Calculated properties

Task: estimate the r2SCAN meta-GGA result for NiAuIn2 (P-3m1).
Answer: cell volume per atom 19.7 Å3/atom

Task: estimate the HSE06+D3(BJ) result for NbS2 (Cm).
Answer: cell volume per atom 18.1 Å3/atom